Calculated properties

| Formula | Symmetry | Case | Theory | Remark | Smallest-magnitude principal value of the ²⁹Si hyperfine tensor [MHz] | ²⁹Si A-tensor principal component of second-largest magnitude [MHz] | Largest-magnitude principal value of the ²⁹Si hyperfine tensor [MHz] |
|---|---|---|---|---|---|---|---|
| diamond cubic Si | Fd-3m | C on Si's site next to Zn on Si's site, charge -1, spin 1/2, about Cs symmetry, nucleus: Si with 4 Si at 2.36 to 2.38 Å, 3.9 Å from the atom with the most spin, mean of 2 alike | hybrid DFT (HSE06) | the isotropic part lacks core polarization | -12.8 | -13.5 | -27.0 |